[r²SCAN] monoclinic ordered Mg0.5Zn0.5S (space group Cm): hole effective mass (harmonic mean over directions) = 0.583 m₀
[r²SCAN] monoclinic Sr4Li4Cu3AgO8 (space group Pm): hole effective mass (harmonic mean over directions) = 1.071 m₀, energy relative to the composition-weighted average of SrLiCuO2 and SrLiAgO2 in their P-4m2 forms = -9.280 meV per atom
[r²SCAN] BeCd4Te5 (space group Imm2): hole effective mass (harmonic mean over directions) = 0.262 m₀
[r2SCAN+rVV10] Sb2ScAlO6 (space group R3m): hole effective mass (harmonic mean over directions) = 1.795 m₀, energy relative to the composition-weighted average of SbAlO3 and SbScO3 in their R3m forms = 14.60 meV per atom
[BEEF-vdW] monoclinic ordered WS1.5Te0.5 (space group C2/m), two-dimensional crystal, 2L: hole effective mass (harmonic mean over directions) = 0.765 m₀
[LDA] Ruddlesden-Popper barium orthostannate (remark: doubtful): hole effective mass (harmonic mean over directions) = 1.703 m₀
[r2SCAN+D3(BJ)] Zr2O2TeS (space group Imma): hole effective mass (harmonic mean over directions) = 0.511 m₀
[HSE06+D3] monoclinic Sr2SI2 (space group C2/m): hole effective mass (harmonic mean over directions) = 0.739 m₀
[LDA] cubic PbF3 (space group Fm-3m): hole effective mass (harmonic mean over directions) = 0.808 m₀
[HSEsol] monoclinic RbKLiAs (space group P21/m) (remark: doubtful): hole effective mass (harmonic mean over directions) = 3.584 m₀
[GGA-PBEsol] monoclinic Ba2NiB2O6 (space group C2/m) (remark: doubtful): hole effective mass (harmonic mean over directions) = 5.169 m₀
[r²SCAN] K2TeI4 (space group I4/mmm): hole effective mass (harmonic mean over directions) = 3.317 m₀, isotropic shear modulus μ (Hill approximation) = 4.70 GPa, aggregate Young's modulus Y (VRH) = 12.12 GPa, elastic stiffness c11 = 26.39 GPa, elastic stiffness c12 = 5.47 GPa, elastic stiffness c13 = 2.61 GPa
[r²SCAN] RbNa5As2 (space group Immm) (remark: doubtful: the gap is so narrow that the bands may be inverted): hole effective mass (harmonic mean over directions) = 0.187 m₀
[HSE06] rhombohedral Tl2O6BrCl (space group R3m): hole effective mass (harmonic mean over directions) = 4.190 m₀, energy relative to the composition-weighted average of TlO3Cl and TlO3Br in their R3m forms = 3.089 meV per atom
[LDA] Hf4ZrS4Se6 (space group Cm): hole effective mass (harmonic mean over directions) = 0.252 m₀
[optPBE-vdW] monoclinic Cu3ScIn2O6 (space group C2/m) (remark: doubtful): hole effective mass (harmonic mean over directions) = 3.200 m₀
[GGA-PBEsol] monoclinic MgCd2Zn2S5 (space group Cm): hole effective mass (harmonic mean over directions) = 0.421 m₀, isotropic shear modulus μ (Hill approximation) = 22.89 GPa, aggregate Young's modulus Y (VRH) = 61.57 GPa, Poisson's ratio (Voigt–Reuss–Hill average) = 0.345, longitudinal wave speed c_L in a polycrystal = 4.861 km s⁻¹
[rVV10] Te4As3PS2 (space group Cm): hole effective mass (harmonic mean over directions) = 0.252 m₀, isotropic shear modulus μ (Hill approximation) = 18.06 GPa, aggregate Young's modulus Y (VRH) = 43.47 GPa, maximum zone-centre vibrational frequency of the computational cell = 270.8 1/cm, energy relative to the composition-weighted average of Te2As2S and Te2P2S in their R-3m forms = 0.879 meV per atom, Poisson's ratio (Voigt–Reuss–Hill average) = 0.204
[GGA-PBEsol] trigonal Cd2HgZn3Te6 (space group P31m): hole effective mass (harmonic mean over directions) = 0.140 m₀, isotropic shear modulus μ (Hill approximation) = 17.41 GPa, aggregate Young's modulus Y (VRH) = 46.22 GPa, maximum zone-centre vibrational frequency of the computational cell = 174.9 1/cm, energy relative to the composition-weighted average of CdZnTe2 and HgZnTe2 in their P3m1 forms = 0.581 meV per atom, Poisson's ratio (Voigt–Reuss–Hill average) = 0.328
[vdW-DF3-opt2] SrO4Cl2 (space group Ccce), sheet, 2 layers: hole effective mass (harmonic mean over directions) = 3.032 m₀
[AM05] Ir4P3N5 (space group P1) (remark: doubtful): hole effective mass (harmonic mean over directions) = 0.426 m₀
[GGA-PBEsol] cubic Ba4S3O (space group P-43m) (remark: doubtful): hole effective mass (harmonic mean over directions) = 2.862 m₀
[rev-vdW-DF2] monoclinic ordered In0.5Ga1.5Te5 (space group Cm) (remark: doubtful): hole effective mass (harmonic mean over directions) = 0.403 m₀
[r2SCAN+D3(BJ)] triclinic BiI2Br (space group P1) (remark: doubtful): hole effective mass (harmonic mean over directions) = 1.105 m₀
[WC] monoclinic CaH4O2BrCl (space group Cm): hole effective mass (harmonic mean over directions) = 1.783 m₀, energy relative to the composition-weighted average of CaH4O2Br2 and CaH4O2Cl2 in their C2/m forms = 1.877 meV per atom
[LDA] ScBi2SbSe6 (space group Cm): hole effective mass (harmonic mean over directions) = 0.612 m₀
[r²SCAN] orthorhombic CuBSTe (space group I212121): hole effective mass (harmonic mean over directions) = 0.383 m₀, isotropic shear modulus μ (Hill approximation) = 46.66 GPa, aggregate Young's modulus Y (VRH) = 118.9 GPa, Poisson's ratio (Voigt–Reuss–Hill average) = 0.274, longitudinal wave speed c_L in a polycrystal = 5.213 km s⁻¹, aggregate shear-wave velocity V_S = 2.908 km s⁻¹
[GGA-PBEsol] tetragonal Ba2Sr2Se3Te (space group I4/mmm): hole effective mass (harmonic mean over directions) = 0.374 m₀, isotropic shear modulus μ (Hill approximation) = 23.47 GPa, aggregate Young's modulus Y (VRH) = 58.80 GPa, elastic stiffness c11 = 92.38 GPa, elastic stiffness c12 = 11.60 GPa, elastic stiffness c13 = 12.66 GPa
[r2SCAN+rVV10] monoclinic AsSe2 (space group C2/m), two-dimensional crystal, 5L: hole effective mass (harmonic mean over directions) = 0.292 m₀
[r2SCAN+D4] rhombohedral Al2B3P4As (space group R3m): hole effective mass (harmonic mean over directions) = 0.396 m₀
[r²SCAN] monoclinic AuHgS (space group C2/m) (remark: doubtful): hole effective mass (harmonic mean over directions) = 0.400 m₀
[r²SCAN] YBi3Mo4N12 (space group C2): hole effective mass (harmonic mean over directions) = 0.959 m₀, median photon energy hν for optical transitions = 4.297 eV, energy relative to the composition-weighted average of YMoN3 and BiMoN3 in their C2/c forms = 3.206 meV per atom